AsTe(211) surface (#225) by r2SCAN => workfunction 4.42 eV
MgCdZn2Te4 (#82) by r2SCAN => mean atomic volume 31.4 Å³ per atom
wurtzite-stannite Cu2MgSnS4, point defect V_{Cu}[0], in the copper-rich limit by r2SCAN => defect formation energy 0.74 eV
TiAg2 (#129) by r2SCAN => shear modulus G 30 GPa, Young's modulus 83 GPa
CuTa2S4 (#31) by optB86b-vdW => net spin moment 0.00 μ_B/atom
Cs3(SeH)Se(010) surface (#14) by r2SCAN+rVV10 => specific surface energy 0.23 J/m2
ZrSnO4 (#13) by derived from HSE06, and from the study of self-trapping (r2SCAN, with the carrier's self-interaction removed), with any spin-orbit correction => theoretical band gap (including any spin-orbit correction) minus the self-trapped hole level depth 3.36 eV
ZrGeTe4 (#36) by rev-vdW-DF2 => volumetric mass density 6.30 g/cc, energy relative to competing phases -5 meV per atom
Ti2C (Fd-3m), (100) surface by r2SCAN (remark: on (100), with the saddle 0.24 eV below the gas) => r2SCAN activation energy for NH3 dissociation from the gas phase 0.00 eV
BiRhTe(100) surface (#198) by r2SCAN => specific surface energy 0.74 J/m2
MgTa2O6 (#200) by r2SCAN+rVV10 => net spin moment 0.00 μ_B/atom
MgBe15Sn16P32 (#81) by r2SCAN => volumetric mass density 3.92 g/cc, energy relative to competing phases 12 meV per atom, atomisation energy per atom 3.71 eV atom⁻¹
RuMo7S16 (#38) by r2SCAN+rVV10 => volumetric mass density 4.91 g/cc, energy relative to competing phases 87 meV per atom, atomisation energy per atom 4.95 eV atom⁻¹
Hf2TiCo2Si3 (#63) by r2SCAN (remark: the magnetic order is undecided) => net spin moment 0.00 μ_B/atom
fluorite CaF2, non-spin-polarized by r2SCAN => theoretical band gap Eg 8.03 eV; vs expt.: CaF2 (fluorite, Fm-3m): band gap = 12.2 eV (low temperature)
Al10Ge2O19 (#6) by r2SCAN => mean atomic volume 11.4 Å³ per atom